At the r²SCAN on HSE06 geometries level, a $\mathrm{Li_{i}}$-$\mathrm{Zn_{Ga}}$ pair in β-Ga$_2$O$_3$ (charge +2, spin 1, on the Ga site with 4 O at a mean 1.84 Å, about Cs symmetry, nucleus: O with 3 Ga at 1.86 to 1.99 Å, 2.43 Å from the atom with the most spin, mean of 2 alike) (remark: in a test radical the isotropic part was over 25% off the all-electron value) shows an isotropic ¹⁷O hyperfine constant A$_{iso}$ of -25.6 MHz and a uniaxial hyperfine constant b of the oxygen-17 nucleus (A∥ = a + 2b) of -17.3 MHz. At the r²SCAN on HSE06 geometries level, the point defect $\mathrm{Sb_{Hf}}$ in hafnium zirconium oxide (HfZrO$_4$) [Pc] (polar orthorhombic phase, Hf and Zr in alternate (001) planes, charge 0, spin 1/2, about C1 symmetry, nucleus: O with 2 Zr at 2.16 to 2.27 Å, 1 Sb at 2.17 Å and 1 Hf at 2.25 Å, 2.17 Å from the atom with the most spin) (remark: this charge is never the stable one; in a test radical the isotropic part was over 25% off the all-electron value) shows an isotropic ¹⁷O hyperfine constant A$_{iso}$ of -80.7 MHz and a uniaxial hyperfine constant b of the oxygen-17 nucleus (A∥ = a + 2b) of -18.1 MHz. At the DD-PBE0 on HSE06 geometries level, a $\mathrm{V_{Sn}}$-$\mathrm{Ta_{Sn}}$ pair in rutile SnO$_2$ [P4$_2$/mnm] (charge -2, spin 1/2, about C1 symmetry, nucleus: O with 3 Sn at 2.07 to 2.08 Å, 2.63 Å from the atom with the most spin) shows an isotropic ¹⁷O hyperfine constant A$_{iso}$ of -12.4 MHz, a uniaxial hyperfine constant b of the oxygen-17 nucleus (A∥ = a + 2b) of -11.3 MHz, an oxygen-17 quadrupole coupling constant (QCC) of 5.86 MHz and a N↑ − N↓ in the atom's Voronoi cell of 0.060 electrons. At the r²SCAN on HSE06 geometries level, vanadium (V, which isn't a vacancy) on Ti's site in anatase TiO2 [I41/amd] (charge 0, spin 1/2, about Cs symmetry, nucleus: O with 2 Ti at 1.88 to 1.90 Å and 1 V at 2.08 Å, 2.08 Å from the atom with the most spin) (remark: in a test radical the isotropic part was over 25% off the all-electron value) shows an isotropic ¹⁷O hyperfine constant A$_{iso}$ of -1.51 MHz and a uniaxial hyperfine constant b of the oxygen-17 nucleus (A∥ = a + 2b) of -2.46 MHz. According to r²SCAN on HSE06 geometries, a $\mathrm{N_{O}}$-$\mathrm{Ca_{Hf}}$ pair in baddeleyite-type HfO$_2$ (charge 0, spin 1/2, on the O site with 3 Hf at a mean 2.08 Å, about C1 symmetry, nucleus: O with 1 N at 1.37 Å, 2 Hf at 2.15 to 2.16 Å and 1 Ca at 2.37 Å, 1.37 Å from the atom with the most spin) (remark: in a test radical the isotropic part was over 25% off the all-electron value) has an isotropic ¹⁷O hyperfine constant A$_{iso}$ of -29.3 MHz and a uniaxial hyperfine constant b of the oxygen-17 nucleus (A∥ = a + 2b) of -30.7 MHz. According to HSE06, a $\mathrm{Zn_{Al}}$-$\mathrm{F_{O}}$ pair in α-Al$_2$O$_3$ (charge +1, spin 1/2, about C1 symmetry, nucleus: O with 3 Al at 1.88 to 1.89 Å and 1 Zn at 2.17 Å, 2.57 Å from the atom with the most spin) has an isotropic ¹⁷O hyperfine constant A$_{iso}$ of -10.3 MHz, a uniaxial hyperfine constant b of the oxygen-17 nucleus (A∥ = a + 2b) of -9.08 MHz, an oxygen-17 quadrupole coupling constant (QCC) of 2.92 MHz, a η$_Q$ of 0.16, a N↑ − N↓ in the atom's Voronoi cell of 0.051 electrons and a local s-channel spin population (PAW-sphere projection) of 0.002 electrons. At the r²SCAN on HSE06 geometries level, a $\mathrm{Nb_{Zr}}$-$\mathrm{Hf_{Zr}}$ pair in m-ZrO$_2$ (charge -1, spin 1, about C1 symmetry, nucleus: O with 2 Zr at 2.14 to 2.23 Å, 1 Hf at 2.19 Å and 1 Nb at 2.23 Å, 2.23 Å from the atom with the most spin) (remark: in a test radical the isotropic part was over 25% off the all-electron value) shows an isotropic ¹⁷O hyperfine constant A$_{iso}$ of -1.54 MHz and a uniaxial hyperfine constant b of the oxygen-17 nucleus (A∥ = a + 2b) of -1.64 MHz. At the r²SCAN on HSE06 geometries level, interstitial N in InGaZnO4 [P2/m] (Ga and Zn ordered in rows, charge 0, spin 1/2, about Cs symmetry, nucleus: O with 1 Zn at 1.99 Å and 3 In at 2.13 to 2.18 Å, 3.84 Å from the atom with the most spin, mean of 2 alike) (remark: in a test radical the isotropic part was over 25% off the all-electron value) shows an isotropic ¹⁷O hyperfine constant A$_{iso}$ of -4.84 MHz and a uniaxial hyperfine constant b of the oxygen-17 nucleus (A∥ = a + 2b) of -1.57 MHz.